DFT results

Task: estimate the vdW-DF2 result for Sr4SbAsBr2 (space group #119).
Answer: atomic volume 36.6 Å^3/atom

Q: What does r²SCAN give for Cu3BiY2O6 (space group #12)?
A: The atomic volume is 15.9 Å^3/atom.

Task: estimate the SevenNet-0 (machine-learned potential) result for Al4RhY2Ge2 (space group #139).
Answer: atomic volume 19.4 Å^3/atom

Q: What does r²SCAN give for TiGeO4 (space group C2/m)?
A: The atomic volume is 10.9 Å^3/atom.

Q: What does PBEsol give for Ag2BiSbSe4 (space group Imma)?
A: The atomic volume is 23.4 Å^3/atom.

Q: What does r²SCAN give for Rb7CsAs2I2 (space group #6)?
A: The atomic volume is 53.2 Å^3/atom.

Task: estimate the rSCAN result for InScSi2O7 (space group #74).
Answer: atomic volume 9.3 Å^3/atom

Task: estimate the PET-OMat-S (machine-learned potential) result for Sn3Ir12Ge (space group #111).
Answer: atomic volume 15.7 Å^3/atom

Q: What does r²SCAN+D3(BJ) give for W4NbTa (space group #164)?
A: The atomic volume is 16.3 Å^3/atom.

Q: What does PBEsol give for EuMgAl3 (space group F222)?
A: The atomic volume is 21.8 Å^3/atom.

Q: What does PBEsol give for Pd8W (space group #139)?
A: The atomic volume is 14.6 Å^3/atom.

Q: What does PBEsol give for GaNiAg2F8 (space group #65)?
A: The atomic volume is 13.4 Å^3/atom.